| Formula | Symmetry | Case | Functional | Remark | Result |
|---|---|---|---|---|---|
| amorphous oxide with a metal composition of In:Ga:Zn = 5:1:3 | - | O atom (bonded to 2 In and 1 Ga; 3.08 Å from the defect) at an O vacancy holding one H (charge +1; as H on metal; the missing O was bonded to 2 In and 2 Zn; nearest metals Zn at 1.9 Å, Zn at 2.0 Å, In at 2.2 Å, In at 2.4 Å and Ga at 3.3 Å) | DFT-r2SCAN | such values missed their lab check; a learned potential made the glass | ¹⁷O quadrupolar coupling constant C_Q 3.13 MHz; quadrupole asymmetry parameter η 0.08 |
| amorphous oxide with a metal composition of In:Ga:Zn = 2:1:2 | - | O atom (bonded to 1 In and 2 Zn; 3.88 Å from the defect) at an O vacancy holding two H (charge 0; as two H on metals; the missing O was bonded to 2 In and 1 Zn; nearest metals Zn at 2.0 Å, In at 2.1 Å, Zn at 2.9 Å, In at 3.1 Å and Zn at 3.4 Å) | DFT-r2SCAN | such values missed their lab check; a learned potential made the glass; includes a lasting rearrangement of the glass | ¹⁷O quadrupolar coupling constant C_Q 4.60 MHz; quadrupole asymmetry parameter η 0.79 |
| bare (111) face of Cu | - | one impact of a neutral 50 eV Ar atom, incident at 30° from the normal, on a line that passes 0.44 Å from Cu at the top and 1.77 Å from Cu at the top, slab at 0 K, at the moment of the greatest force on the projectile | DFT-r2SCAN | not checked against measurements; one trajectory, not a mean | potential energy with respect to the substrate at rest and the projectile at infinite separation 27.61 eV |
| bimolecular gas-phase abstraction step O + SiCl(CH3)3 → SiCl(CH2)(CH3)2 + OH | - | - | r²SCAN-D4//ωB97X-D3(BJ) | the same calculation in ωB97M-V missed its lab check on activation energies | ΔH‡ (298 K, triplet path, vs. separated reactants) -19.7 kJ/mol |
| wurtzite AlN | P6_3mc | Y_Al–Zn_Al complex, charge +1, spin 1, about C1 symmetry, nucleus: Al with 4 N at 1.87 to 1.91 Å, 4.61 Å from the atom with the most spin | PBEsol on HSE06 geometries | the isotropic part lacks core polarization | a_iso(²⁷Al) -7.47 MHz; ²⁷Al anisotropic hyperfine constant b (A∥ = a + 2b) 0.33 MHz |
| amorphous oxide with a metal composition of In:Ga:Zn = 3:2:1 | - | O atom (bonded to 2 In, 1 Ga and 1 Zn at 1.91 to 2.40 Å), defect-free, quenched sample 3 | r²SCAN with semicore states | such values missed their lab check; a learned potential made the glass | ¹⁷O quadrupolar coupling constant C_Q 4.43 MHz |
| rhombohedral TiBaO3 | - | Na_Ti defect, with the pure elements as reservoirs | DFT-HSE06 | a hybrid suits this metal reservoir poorly; not checked against measurements | formation energy ΔEf with the Fermi level at the center of the bandgap 6.88 eV; most stable charge state with the Fermi level at midgap -3 e; E_form at the VBM (q = 0) 10.50 eV; E_form at the VBM (q = -1) 10.83 eV; E_form at the VBM (q = -3) 13.12 eV |
| amorphous Ga-Zn oxide (Ga:Zn = 1:2) | - | O atom (bonded to 4 Zn; 3.35 Å from the defect) at an O vacancy holding one H (charge +1; as H on metal; the missing O was bonded to 3 Ga; nearest metals Ga at 1.8 Å, Ga at 1.9 Å, Ga at 2.5 Å, Zn at 3.4 Å and Zn at 3.6 Å) | LAK on r²SCAN geometries | such values missed their lab check; a learned potential made the glass; includes a lasting rearrangement of the glass; the sign means little, as η is near 1 | ¹⁷O quadrupolar coupling constant C_Q 1.76 MHz |
| gaseous OsO | - | name: osmium monoxide | binary-encounter-Bethe (BEB) theory on G0W0 levels//ωB97X-D3(BJ) | not checked against measurements; a ground state's spin is unsure; spin-contaminated; lacks the spin-orbit correction | electron-impact total ionization cross section (TICS) at 10 eV 0.410 Å²; electron-impact total ionization cross section (TICS) at 12 eV 1.27 Å²; electron-impact total ionization cross section (TICS) at 15 eV 2.41 Å²; electron-impact total ionization cross section (TICS) at 20 eV 4.25 Å²; electron-impact total ionization cross section (TICS) at 30 eV 6.42 Å²; electron-impact total ionization cross section (TICS) at 50 eV 7.98 Å² |
| monolayer of HfOF2 isostructural with NbOI2 | - | relaxed from a polar start | r²SCAN+rVV10 | it has no polar well; another form is lower than the polar one | repeat distance along the metal-oxygen chains 3.930 angstrom; lattice vector length along the halogen-bridged axis 6.624 angstrom; metal–metal dimerization (long minus short M–M distance across the halogen bridges) 0.000 angstrom |
| Zn2SnO4 (P4122) with W on 3.12% of the Zn sites (7.7×10²⁰ cm⁻³) | - | periodic array of neutral dopants, site beside 6 O, at the undoped r2SCAN lattice, a competing form, site symmetry 1 | DFT-r2SCAN | not checked against measurements | relative energy with respect to the preferred configuration with site symmetry 2 0.83 eV; ⟨dNN⟩ around W 2.112 angstrom; distance from W to its closest neighboring atom 1.828 angstrom; maximum W–ligand bond length 2.334 angstrom; W off-center displacement 0.31 angstrom |
| amorphous oxide with a metal composition of In:Ga:Zn = 2:1:3 | - | O atom (bonded to 1 In, 1 Ga and 2 Zn; to 1 In, 1 Ga and 1 Zn without the defect; 2.69 Å from the defect) at interstitial H (charge -1; as a hydroxyl; nearest metals Ga at 2.3 Å, Zn at 2.6 Å, Ga at 2.6 Å, In at 2.8 Å and In at 2.8 Å) | LAK on r²SCAN geometries | such values missed their lab check; a learned potential made the glass; metals trap two of the electrons, and in HSE06 such forms are almost never as stable as charge +1; includes a lasting rearrangement of the glass; the sign means little, as η is near 1 | ¹⁷O quadrupolar coupling constant C_Q 2.47 MHz |
| OH-terminated α-cristobalite SiO2(101) with 4.9 OH nm⁻² as single silanols | - | reaction O-H* + In(NMe2)3 → O-In(NMe2)2* + HNMe2 (first ligand exchange), 1.63 nm² cell | rev-vdW-DF2//r²SCAN+rVV10 | not checked against measurements | net energy change from isolated reactants to isolated products at the most favorable site examined -1.84 eV |
| Bi/Ti(0001) (single adatom) | - | - | DFT-PBEsol | the saddle is unconfirmed; the program warned about an electronic state | shortest adatom–Ti bond length at the saddle point of the hop with the lowest activation energy 2.74 angstrom; height above the topmost atom of the clean surface at the saddle point of the lowest-barrier hop 2.23 angstrom; absolute Hirshfeld spin moment of the adatom at the saddle point of the easiest hop 0.00 μB |
| O3 adsorbed on GaAs(110) carrying a single OH on every top-layer Ga and a single H on every top-layer As | - | coverage 0.74 per nm², reacted: O3H (with H from the surface, on As) | RPBE-D3//r²SCAN+rVV10 | not checked against measurements; the surface is metastable, as it has a lower form; other products may be lower | E_ads for reactive adsorption from the gas phase (negative if exothermic) -1.90 eV |
| amorphous oxide with a metal composition of In:Ga:Zn = 1:4:1 | - | Ga atom (with a share of the trapped electrons; neighbours O at 1.94, 1.94, 1.95 and 2.22 Å; nearest metal Ga at 2.42 Å; 1.72 Å from the defect) at an O vacancy (charge 0; the missing O was bonded to 3 Ga; nearest metals Ga at 1.2 Å, Ga at 1.7 Å, Ga at 3.0 Å, Zn at 3.1 Å and Ga at 3.5 Å) | HSE06 ΔSCF on r²SCAN geometries | not checked against measurements; a learned potential made the glass | Ga 2p core-level binding energy shift relative to the Ga average in the defect-free film -0.74 eV |